crystal	space group	system	functional	remark	result
HfTiMoNi	-	(110) thin film, about 9 Å thick, with Pt for the outermost Ni	DFT-HSE06	-	theoretical band gap 0.00 eV
CaPtSiGe2	I4mm	(100) surface, 13.1 Å film	DFT-HSE06	doubtful: it includes the strain energy of another functional's geometry	surface formation energy 0.82 J m⁻²
ScIrGa	Pnma	Zn substituting for Ga (Zn_{Ga}), 1 in 8	DFT-HSE06	-	energy of substitution 0.81 eV
CrO2 (chromium(IV) oxide)	Pnma	S substituting for O (S_{O}) (site 2 of 2), 6.25% S	DFT-PBEsol	-	near-Fermi-level density of states (DOS, window half-width ≈ 0.4 eV) 0.393 states/eV per atom; spin polarisation in the vicinity of the Fermi level 98.67 %; total magnetic moment per cell 16 Bohr magnetons; largest atomic spin magnetic moment 2.149 Bohr magnetons
Sc2Au3Ag	P4mm	(110) surface, 7.4 Å film	r²SCAN+SOC	-	near-Fermi-level density of states (DOS, window half-width ≈ 0.2 eV) 0.653 states/eV per atom
AgSCO3F3	R-3	sheet, 1 layer	r²SCAN+D4	-	electron affinity (EA) 3.73 eV
Cs2ThCl6	P-3m1	-	DFT-HSE06	-	theoretical largest energy gap near the Fermi level 6.416 eV; theoretical energy gap between occupied and unoccupied states 6.416 eV
Sc3Mn2PdGe3	Amm2	(010) surface, 5.6 Å film	HSE03	not the ground state; doubtful	workfunction 3.58 eV
IrCoGe4	P4/mmm	In substituting for Ir (In_{Ir}), 1 in 4	PET-OMat-S (machine-learned potential)	-	energy of substitution 2.05 eV
SrLaCu2Sb2	P-3m1	(11-20) surface, 6.6 Å film	DFT-r2SCAN	-	average nearest-neighbor distance ⟨d_NN⟩ 2.797 Å; film thickness measured between the outermost atomic centers 4.689 Å; shortest interatomic contact 2.539 Å
ordered Sn0.375Si0.625	Pm	Bi substituting for Sn (Bi_{Sn}) (site 1 of 3), 1 in 12	DFT-HSE06	doubtful: it includes the strain energy of another functional's geometry	energy of substitution 1.25 eV
Mg9In2Al	P4/mmm	neutral Al interstitial, 48-atom cell, from the pure elements	optB86b-vdW	doubtful: it includes the strain energy of another functional's geometry	energy of formation 1.44 eV